| formula | space group | system | theory | remark | surface energy per unit area [J m⁻²] | experiment |
|---|---|---|---|---|---|---|
| cotunnite-type CaH2 | Pnma | (010) surface, 3.5 Å film | PBE | doubtful: it includes the strain energy of another functional's geometry | 0.59 | - |
| In<sub>3</sub>As<sub>2</sub>Sb | P3m1, trigonal | (11-20) facet, 4.4 Å thick | PBE+D3 | doubtful: it includes the strain energy of another functional's geometry | 0.46 | - |
| GeSiO4 | P21/c | (010) surface, 8.7 Å film | PBEsol | doubtful: it includes the strain energy of another functional's geometry | 1.21 | - |
| TaMo | Cmmm, orthorhombic | (100) facet, 4.9 Å thick | PBE | - | 3.14 | - |
| TaNbC<sub>2</sub> | P-3m1, trigonal | (10-10) facet, 8.1 Å thick | r2SCAN+SOC | doubtful: it includes the strain energy of another functional's geometry | 2.16 | - |
| YAlInN<sub>3</sub> | P3m1, trigonal | (11-20) facet, 8.1 Å thick | r2SCAN | - | 1.76 | - |
| SnGe3Se2Te2 | Cm | (010) surface, 8.2 Å film | PBEsol | - | 0.29 | - |
| Pb<sub>5</sub>S<sub>4</sub>Se | R-3m, rhombohedral | (11-20) facet, 4.2 Å thick | PBEsol | - | 0.27 | - |
| Fe<sub>3</sub>Co<sub>2</sub>Ni | Cmmm, orthorhombic | (010) facet, 17.5 Å thick | MACE-MPA-0 (machine-learned potential) | - | 2.35 | - |
| GaAlAs2 | R3m | (11-20) surface, 8.0 Å film | SevenNet-l3i5 (machine-learned potential) | - | 0.61 | - |
| CaMg | Cmmm, orthorhombic | (100) facet, 7.8 Å thick | PBE | - | 0.61 | - |
| Al2PAs | R3m | (11-20) surface, 9.9 Å film | PBE+D4 | - | 1.03 | - |
| HfMoSi | Pnma | (001) surface, 8.1 Å film | PET-OMAD-S (machine-learned potential) | - | 2.57 | - |
| D019 Mg<sub>3</sub>Sn | - | (0001) facet, 7.8 Å thick | PBEsol | - | 0.57 | - |
| Al<sub>3</sub>InAsSb<sub>3</sub> | R3m, rhombohedral | (11-20) facet, 8.7 Å thick | r2SCAN | - | 0.92 | - |
| ThB<sub>12</sub> | Fm-3m, cubic | (001) facet, 7.6 Å thick | PET-OMat-S (machine-learned potential) | - | 3.05 | - |
| wurtzite AlN | P63mc | (10-10) surface, 10.8 Å film | PBEsol | - | 2.33 | - |
| SrCu2Sb2 | P4/nmm | (100) surface, 11.5 Å film | PBE+D3(BJ) | doubtful: it includes the strain energy of another functional's geometry | 0.92 | - |
| Ag<sub>3</sub>In | C2/m, monoclinic | (100) facet, 15.1 Å thick | optB88-vdW | doubtful: it includes the strain energy of another functional's geometry | 0.83 | - |
| rock salt NbC | Fm-3m, cubic | (001) facet, 4.5 Å thick | PBEsol | doubtful: it includes the strain energy of another functional's geometry | 1.85 | NbC (Fm-3m): mean surface energy = 2.35 J/m² |
| rock salt SnTe | Fm-3m, cubic | (001) facet, 15.7 Å thick | LDA (VWN) | doubtful: it includes the strain energy of another functional's geometry | 0.31 | - |
| InGaAlP<sub>3</sub> | Imm2, orthorhombic | (010) facet, 8.0 Å thick | PET-MAD-S 1.6 (machine-learned potential) | - | 0.84 | - |
| K3P | P63/mmc | (0001) surface, 4.9 Å film | PET-OMat-S (machine-learned potential) | - | 0.20 | - |
| MgZnSSe | P3m1, trigonal | (11-20) facet, 4.1 Å thick | RPBE | doubtful: it includes the strain energy of another functional's geometry | 0.25 | - |
| Sn<sub>2</sub>Si<sub>3</sub>C<sub>4</sub>Ge | P3m1, trigonal | (11-20) facet, 5.2 Å thick | PET-OMat-S (machine-learned potential) | - | 1.19 | - |
| monoclinic HfO2 | P21/c | (010) surface, 10.3 Å film | PET-OMAD-S+D3(BJ) (machine-learned potential) | - | 3.21 | - |
| Nb<sub>2</sub>Cr<sub>2</sub>CN | P4mm, tetragonal | (110) facet, 6.4 Å thick | PBEsol | - | 2.19 | - |
| HfZrO<sub>4</sub> | P2<sub>1</sub>/c, monoclinic | (001) facet, 8.1 Å thick | LDA | doubtful: it includes the strain energy of another functional's geometry | 1.69 | - |
| HfMoO<sub>5</sub> | Cm, monoclinic | (010) facet, 3.8 Å thick | PET-MAD-S 1.6 (machine-learned potential) | - | 0.43 | - |
| delta-TiH<sub>2</sub> | Fm-3m, cubic | (110) facet, 9.3 Å thick | r2SCAN | doubtful: it includes the strain energy of another functional's geometry | 1.77 | - |
| Ga2Ta3 | P4/mbm | (100) surface, 13.7 Å film | optB88-vdW | doubtful: it includes the strain energy of another functional's geometry | 2.75 | - |
| MnP-type NiSi | - | (001) facet, 14.0 Å thick | r2SCAN | - | 2.05 | - |